{"compound": "Ti4InN2S", "space_group": "P-6m2", "method": "r2SCAN+rVV10", "volume [Å³/atom]": 13}
{"compound": "Sc6As2PSe3", "space_group": "C2/m", "system": "+2.4% uniaxial strain along [100], other dimensions held", "method": "r2SCAN+D3(BJ)", "density of states within about 0.4 eV of the Fermi level [states/eV per atom]": 0.404, "energy relative to the unstrained cell [meV/atom]": 6.441, "uniaxial stress, positive in tension [GPa]": 4.236}
{"compound": "Ta2HfAsP2", "space_group": "Amm2", "method": "r2SCAN+SOC", "volume [Å³/atom]": 17}
{"compound": "LaCuSi3 (lanthanum copper silicide)", "space_group": "I4mm", "method": "DFT (PBEsol)", "formation energy [eV/atom]": -0.5}
{"compound": "Pr-Ag-Ga-Al compound PrAgGa2Al", "space_group": "I-4m2", "method": "PET-OMat-S (machine-learned potential)", "formation energy [eV/atom]": -0.5}
{"compound": "Ba2SrIn4O9 (barium strontium indium oxide)", "space_group": "R32", "method": "SevenNet-l3i5 (machine-learned potential)", "shear modulus (Hill average) [GPa]": 40.08, "Young's modulus (Hill average) [GPa]": 106.6, "elastic constant C11 [GPa]": 181.7, "elastic constant C12 [GPa]": 86.47, "elastic constant C13 [GPa]": 52.04, "elastic constant C33 [GPa]": 199.0}
{"compound": "Lu4SnN2S", "space_group": "P-6m2", "method": "HSEsol", "volume [Å³/atom]": 17}
{"compound": "Mo-Rh compound MoRh", "space_group": "P4/mmm", "method": "r2SCAN+SOC", "density of states within about 0.2 eV of the Fermi level [states/eV per atom]": 0.489}
{"compound": "YPdP (yttrium palladium phosphide)", "space_group": "F-43m", "method": "RPA@r2SCAN", "formation energy [eV/atom]": -1.1}
{"compound": "AgMg2GaTe4 (silver magnesium gallium telluride)", "space_group": "I-42m", "method": "PET-OMat-S (machine-learned potential)", "formation energy [eV/atom]": -0.6}
{"compound": "Ni-Cu-Al compound NiCuAl", "space_group": "Cmcm", "method": "hybrid DFT (HSE06)", "volume [Å³/atom]": 12}
{"compound": "InAgSe2", "space_group": "P2/m", "method": "DFT (PBEsol)", "calculated band gap [eV]": 0.0, "experimental value": "InAgSe2 (I-42d): band gap 1.18 eV"}